SnGeSeTe (Pmn21) | GLLB-SC | hole mass (harmonic mean over directions) 0.229 m_e
barium aluminum tantalum oxide Ba2AlTaO6 (Fm-3m) | TPSS | hole mass (harmonic mean over directions) 1.109 m_e
Sn3SiO8 (Pmm2) | optB86b-vdW | hole mass (harmonic mean over directions) 1.663 m_e
Zn5SSe4 (R3m), biaxially strained by +1% in the (0001) plane | r2SCAN | hole mass (harmonic mean over directions) 0.311 m_e